According to r2SCAN+rVV10, polar orthorhombic (Pca21) Hf0.5Zr0.5O2 with Si on 3.12% of the cation sites and uncompensated vacancies on 3.12% of the O sites (stress-free, one quasi-random Zr16Hf15SiO62 cell, single domain, axis 1 the long one and 3 along the polarization as counted from fluorite) (remark: not checked against measurements) has an elastic tensor component C$_{44}$ of 86 GPa, an elastic tensor component C$_{55}$ of 90 GPa and an elastic tensor component C$_{66}$ of 116 GPa. According to r2SCAN, (111) cleavage with Ru replacing Cu atoms at the fracture plane in cubic copper (Cu) [Fm$\bar{3}$m] (4.52 Ru per nm² or 1 per 4 primitive cells of the plane, neutral cell, cut between atomic planes 2.06 Å apart) has a rigid separation energy in the large-separation limit of 3.379 J/m^2. According to LAK on r2SCAN geometries, an In atom (bonded to 6 O; 3.23 Å from the defect) at interstitial H (charge -1; as H on metal; nearest metals Zn at 1.8 Å, In at 1.8 Å, Ga at 2.5 Å, Ga at 3.1 Å and In at 3.2 Å) in amorphous oxide with a metal composition of In:Ga:Zn = 2:2:1 (remark: such values missed their lab check, which had only other elements; a learned potential made the glass; usually not the lowest form at this charge) has a ¹¹⁵In NMR quadrupolar coupling parameter C_Q of -375 MHz. According to LAK with a full core hole on r2SCAN geometries, an O atom (neighbours Ga at 1.81 Å (which has 4 O), Zn at 1.96 Å (4 O), In at 2.00 Å (4 O); 2.56 Å from the defect) at an O vacancy (charge +2; the missing O was bonded to 2 In and 1 Zn; nearest metals In at 2.0 Å, In at 2.1 Å, Zn at 2.8 Å, Zn at 3.5 Å and Ga at 3.6 Å) in amorphous InGaZnO4 (1 eV broadening, energy scale calibrated to ZnO's measured peak) (remark: not checked against measurements; a learned potential made the glass; includes a lasting rearrangement of the glass) has a maximum cross-section σ$_{max}$ of the 1st of 3 O K-edge absorption peaks of 0.94 Mb, an O K-edge XAS peak cross-section (peak 2 of 3) of 0.73 Mb and a σ$_{peak}$ (O K-edge XAS, peak 3 of 3) of 0.39 Mb.